Calculated properties

rev-vdW-DF2 predicts that the band of the rock of CH3 bonded to Si (mixed with the Si-C stretch of CH3 bonded to Si; the 3rd highest in wavenumber of 3 such; one mode per cell) at the reacting site before the step O-H* + HfCl4 → O-HfCl3* + HCl on α-cristobalite SiO2(101) with a trimethylsiloxy grafting density of 2.4 nm⁻² and 2.4 OH groups per nm² (1.6 nm² surface cell) (remark: not checked against measurements; one of several forms of this termination) has an IR intensity per cell with the field normal to the surface of 0.0 km/mol.
PBEsol gives the band of the Si-Cl stretch of Cl bonded to Si (2 modes per cell) at the reacting site after the step SiH2Cl2(g) → SiH2Cl* + Cl* (at the two atoms of one dimer (bare Si and bare Si)) on H/Si(001)-(2×1) (fully covered apart from the reacting sites) (2.4 nm² surface cell) (remark: not checked against measurements; the product may have lower forms) an IR intensity per cell with the field normal to the surface of 33 km/mol.
PBEsol gives the band of the wag of NH2 bonded to Hf and Si (one mode per cell) at the reacting site before the step N-Hf(NH2)(NMe2)2* + NH3 → N-Hf(NH2)2(NMe2)* + HNMe2 (earlier: Hf(NMe2)4 binds at N-H and loses NMe2 as HNMe2, then NH3 replaces the grafted group's NMe2 with NH2, releasing HNMe2) on (0001) face of beta-Si3N4 carrying 6.0 NH2 sites and 6.0 NH sites per nm² (1.5 nm² surface cell) (remark: not checked against measurements; rough, from few k-points) an IR intensity per cell summed over both in-plane directions of 210 km/mol.
PBEsol predicts that the band of the bend of OH bonded to Ga and In (the lower in wavenumber of 2 such; one mode per cell) at the reacting site after the step O-H* + O-Si(SiCl3)Cl2* → (O)2Si(SiCl3)Cl* + HCl (earlier: Si2Cl6 binds at O-H and loses Cl as HCl; SiCl3 = trichlorosilyl) on amorphous InGaZnO4 with 6.9 OH per nm² (1.2 nm² cell) (remark: not checked against measurements; one small patch, and a learned potential made the glass; another conformer than in r2SCAN+rVV10; a dipole slope is far from the other methods'; the product may have lower forms; less sure, as it couples to atoms that were held) has an IR intensity per cell with the field normal to the surface of 13 km/mol.
PBEsol gives the band of the symmetric C-H stretch of CH2 bonded to C and N (the higher in wavenumber of 2 such; 2 modes per cell) at the reacting site after the step Hf(NEtMe)4 → Hf(NEtMe)3* + NEtMe* on bare Ge(100), with buckled dimers (p(2×2)) (1.3 nm² cell) (remark: not checked against measurements; another conformer than in r2SCAN+rVV10; the product may have lower forms) an IR intensity per cell with the field normal to the surface of 22 km/mol.
r²SCAN+rVV10 predicts that the band of the C-H stretch of CH bonded to two C and two Mo (mixed with the antisymmetric C-H stretch of CH3 bonded to C; one mode per cell) at the reacting site after the step Pt(MeCp)Me3 → Pt(MeCp)Me2* + Me* on bare Mo(110) (1.1 nm² cell) (remark: not checked against measurements; other bonds also changed, which the equation doesn't show; the product may have lower forms) has an IR intensity per cell with the field normal to the surface of 0.0 km/mol.